Task: estimate the HSE06 on r²SCAN geometries result for an extra Cu atom in amorphous Al3O3N (mean over cells' lowest sites) (remark: not checked against measurements; a learned potential made the glass; a charge between them is left out, as it didn't stay on the guest).
Answer: ε(+1/-1) − Ev 3.76 eV

Task: estimate the PBEsol on r²SCAN geometries result for an isolated Mg atom dissolved in a-SiOₓ of composition x = 1.5 (averaged over cells with only the lowest-energy site of each counted) (remark: not checked against measurements; the glass is a bond-switching model).
Answer: ε(+2/+1) − Ev 0.99 eV and ε(+1/0) − Ev 1.14 eV

Q: What does HSE06 hybrid DFT give for La incorporated on the W sublattice in 2H-WSe₂ (remark: the carriers may be the host's own; not converged with the cell's size; less sure for a partly filled d or f shell; not checked against measurements)?
A: The acceptor ionization energy (0/-1) is 0.41 eV, the Ec − ε(0/-1) is 1.10 eV, the ε(-1/-2) − Ev is 0.86 eV and the Ec − ε(-1/-2) is 0.65 eV.

Task: estimate the r²SCAN with HSE06 band edges + a hydrogenic model with r²SCAN's band mass result for a B interstitial in orthorhombic Ta₃N₅ (tantalum nitride) in Cmcm, #63 (remark: a lower state may be missing).
Answer: ε(+3/+2) − Ev 2.24 eV, Ec − ε(+3/+2) 0.03 eV, ε(+2/+1) − Ev 2.26 eV, Ec − ε(+2/+1) 0.01 eV, ε(+1/0) − Ev 2.27 eV and donor ionization energy (+1/0) 0.00 eV